Simulation summary

At the ωB97M-V//ωB97X-D3(BJ) level, dissociative electron attachment to gas-phase SiBr2I2 yielding SiBrI2⁻ + Br (remark: not checked against measurements) shows a thermochemical onset at 0 K of 0.31 eV.

According to DFT (LDA), a bilayer of MoSSe (S-Mo-Se from the bottom) sliding from AbA BaB to AbA CbC stacking (sites lettered from the bottom, anions in capitals) (remark: not checked against measurements; the LDA lacks long-range dispersion) has an interlayer binding energy per unit area in the AbA BaB configuration of 13.57 meV/Å².

According to DFT-HSE06, an O vacancy (charge +1; the missing O was bonded to 2 Ga and 1 Zn; nearest metals Zn at 1.8 Å, Ga at 1.9 Å, Ga at 2.3 Å, Ga at 2.9 Å and Ga at 3.6 Å) in amorphous In-Ga-Zn oxide (In:Ga:Zn = 1:2:1) (remark: not checked against measurements; a learned potential made the glass) has an energy relative to the average of the states with one more and one fewer electron (positive means this form is never stable) of 0.42 eV.

According to DFT-r2SCAN, a Zn atom (bonded to 4 O; 2.94 Å from the defect) at interstitial H (charge -1; as H on metal; nearest metals Ga at 1.6 Å, In at 2.7 Å, Ga at 2.7 Å, Ga at 2.9 Å and Zn at 2.9 Å) in a-InGaZnO4 at a low density of 5.24 g/cm³ (remark: not checked against measurements; a learned potential made the glass; usually not the lowest form at this charge; without the cell's charged background, about 0.2 eV higher per unit of positive charge; with the core hole its sign may differ) has a Zn 1s BE shift (initial state only) vs. mean Zn BE of the defect-free film of 0.16 eV and an initial-state Zn 1s core-level shift (CLS) from the same atom's binding energy in the pristine structure of -0.04 eV.

According to optB88-vdW//r2SCAN+rVV10, the reaction Si(nBu)(OH)3 → C4H11O3Si* + H* (by O-H scission, opening one of the surface's Si-N bonds; Si(nBu)(OH)3 = butyltrihydroxysilane) on amorphous Si3N4 surface with 4.3 NH2 nm⁻² and 4.3 NH nm⁻² (1.16 nm² supercell) (remark: r2SCAN+rVV10 missed its lab check on barriers; crowded by its periodic images; its edge-sharing tetrahedra may be unusually reactive; one patch of a glass that a learned potential made; the slab has a lower form) has a ΔE‡ (from the adsorbed state) of 0.99 eV and a ΔE_TS (vs. separated reactants) of -0.55 eV.

According to HSE06-D3//r2SCAN+rVV10, vinyltrimethylsilane adsorbed on α-cristobalite SiO2(101) with 4.9 single silanols per nm² (coverage 0.61 per nm², intact) (remark: the same calculation in r2SCAN+rVV10 missed its lab check) has an energy of adsorption, negative when adsorption is favorable of -0.69 eV.

According to B2GP-PLYP-D3(BJ)//ωB97X-D3(BJ), gaseous CF2=CH (name: 2,2-difluorovinyl radical) (remark: a ground state's spin is unsure) has an adiabatic IP of 10.18 eV.

At the a collision-limit estimate on CCSD(T)//PBE0-D3(BJ) level, the gas-phase reaction [Sr(NH2)2]2 → 2 Sr(NH2)2 (remark: not checked against measurements) shows a log₁₀ of the upper-bound high-pressure-limit rate coefficient in s⁻¹ at 200 °C of -14.9, a log₁₀ of the upper-bound high-pressure-limit rate coefficient in s⁻¹ at 300 °C of -9.0 and a log₁₀ of the upper-bound high-pressure-limit rate coefficient in s⁻¹ at 400 °C of -4.9.

According to r2SCAN+rVV10//rev-vdW-DF2, *CH2CH(CH2)O + *O → *CH2CH(CH)O + *OH on Mo(111) (remark: not checked against measurements) has a surface reaction energy ΔE, each adsorbate in its own cell of 0.32 eV.

At the optB88-vdW//rev-vdW-DF2 level, the reaction SiCl3CH3* → CH3* + SiCl3* on Si-terminated TaSi2(10-12) (remark: the same calculation in rev-vdW-DF2 missed its lab check) shows an activation energy from the adsorbed reactant of 1.68 eV and a transition-state energy referenced to the vapor-phase reactant of 1.13 eV.

At the r2SCAN+rVV10//rev-vdW-DF2 level, the reaction Rh(MeCp)(chd)(g) + 1/4 CH3CH2OH(g) → Rh(s) + C6H6(g) + 1/4 CH2CO(g) + 3 C2H2(g) + 2 H2(g) (chd: 1,3-cyclohexadiene) (remark: this method missed its lab check, putting depositions too far uphill) shows a reaction energy from total electronic energies of 7.93 eV, a reaction Gibbs energy at 200 °C with all gaseous species at partial pressures of 1 bar of 3.61 eV, a reaction Gibbs energy at 300 °C with all gaseous species at partial pressures of 1 bar of 2.85 eV and a reaction Gibbs energy at 400 °C with all gaseous species at partial pressures of 1 bar of 2.10 eV.

At the r2SCAN+rVV10 level, the (112) surface of anatase (I41/amd) TiO2 (with water at a chemical potential of -1.5 eV from a free molecule's energy at 0 K, lowest termination found) (remark: not checked against measurements) shows a surface energy of 1.18 J/m² and a water coverage of 0 H2O per nm².

At the PBE0-D3(BJ)//ωB97X-D3(BJ) level, the product complex for the gas-phase silylation reaction Co(CH2CHCH2)(CO)3 + SiH2Cl2 → Co(SiHCl2)(CO)3 + CH3CHCH2 (spin singlet) (remark: not checked against measurements) shows a ΔH(298 K) relative to separated reactants of -88.7 kJ/mol.

According to DFT (LDA), wurtzite Zn0.67Mg0.33O with Zr on 4.17% of the cation sites and compensating vacancies on 4.17% of the cation sites (stress-free, one quasi-random Zn28Mg16Zr2O48 cell) (remark: not checked against measurements) has an a-axis lattice parameter of 3.255 Å and a lattice constant c of 4.964 Å.

According to HSE06 on r2SCAN geometries, an O atom (bonded to 3 In and 1 Ga; 3.38 Å from the defect) at interstitial H (charge -1; as H on metal; nearest metals Ga at 1.7 Å, In at 2.0 Å, In at 2.7 Å, Ga at 3.0 Å and In at 3.6 Å) in non-crystalline In-Ga oxide of metal composition In:Ga = 1:1 (remark: such values missed their lab check; a learned potential made the glass; usually not the lowest form at this charge) has a C_Q (e²qQ/h) of ¹⁷O of -1.03 MHz.

At the CCSD(T) with measured sublimation enthalpies level, the reaction Ir(CH2CHCHCH2)Cp(g) + 81/8 O2(g) → Ir(s) + 9 CO2(g) + 13/4 H2(g) + 9/4 H2O(g) shows a reaction enthalpy at 298 K of -45.20 eV.